Relaxed structures from a DFT study of cleavage through a sheet of Al on Ru sites in the (0001) plane of Ru (P63/mmc); 15.79 Al per nm² or 1 per primitive cell of the plane, neutral cell, cut between atomic planes 2.13 Å apart

They can include metastable forms, forms that only their symmetry keeps from distorting, and reference structures, such as a clean host or a free molecule. Many lattices were held, and may come from another functional. Learned potentials proposed many of the starting structures, and made any amorphous part.

A slab (1 Al and 7 Ru atoms), relaxed in r2SCAN with the first 2 atoms held:
8
Lattice="2.7042 0 0 1.3521 2.3419 0 0 0 27.4" pbc="T T F"
Ru 1.353 0.781 12.641
Ru 2.705 1.561 14.771
Ru 2.705 1.561 6.341
Ru 1.353 0.781 8.38
Ru 2.705 1.561 10.509
Ru 1.353 0.781 16.864
Ru 2.705 1.561 18.987
Al 1.353 0.781 21.096

A periodic cell of the crystal with a sheet of the guest (1 Al and 7 Ru atoms), relaxed in r2SCAN:
8
Lattice="2.7042 0 0 1.3521 2.3419 0 0 0 16.882" pbc="T T T"
Ru 2.704 1.561 1.039
Ru 1.352 0.781 3.145
Ru 2.704 1.561 5.256
Ru 1.352 0.781 7.386
Ru 2.704 1.561 9.516
Ru 1.352 0.781 11.626
Ru 2.704 1.561 13.733
Al 1.352 0.781 15.827
